Computed values

Calculations on a (11-20) slab of wurtzite AlN (6.3 Å film) with PBE yield a surface energy of 2.19 J/m². Calculations on a (010) slab of FeB-type TiSi (11.0 Å film) with PBE yield a mean distance to the nearest neighbour of 2.462 Å, a distance between the film's outermost nuclei of 9.318 Å and a shortest distance between two atoms of 2.375 Å. With MACE-MPA-0 (machine-learned potential), we obtain for neutral V_C (next to 6 Hf) in Hf3WC4 [#166] (32-atom cell, from the pure elements) a formation energy of 1.34 eV. Calculations on a (11-20) slab of HgZnSe2 [#156] (6.2 Å film) with PBEsol yield an ionization potential of 5.71 eV. Calculations on a (001) film of MoFe2B4 (about 12 Å thick) with PBEsol yield a density of states within about 0.2 eV of the Fermi level of 0.507 states/eV per atom, a spin polarisation near the Fermi level of -47.16 % and a largest spin moment on one atom of 1.510 μB. With r2SCAN, we obtain for a neutral Mg-on-In antisite (next to 8 In, 3 La and 1 Mg) in La2MgIn9 [P-3m1] (36-atom cell, from the pure elements) a formation energy of 0.24 eV. When Ti2N (I41/amd) is measured, a = 4.14, c = 8.805 Å (α, tetragonal). When Ti2N (P42/mnm) is measured, the density is 4.91 g/cm³ (X-ray density). Calculations on δ′-Ti2N [#141] with PBE yield a lattice constant a of 4.148 Å, a lattice constant c of 8.874 Å, a density of 4.773 g/cm³, a mean distance to the nearest neighbour of 2.052 Å and a shortest distance between two atoms of 2.052 Å. Calculations on SnGeSe4 [#12] with MACE-MPA-0+D3(BJ) (machine-learned potential) yield a bulk modulus of 29 GPa.